When hexagonal BeO(10-10) deposited on cubic Ir(100) is calculated with r2SCAN+rVV10 (remark: this method missed its lab check), the total (electronic + ionic) dielectric constant of the film's bulk phase along the interface normal is 6.71 and the optical permittivity ε$_{opt}$ of the film material (bulk crystal, along the film normal) is 2.95.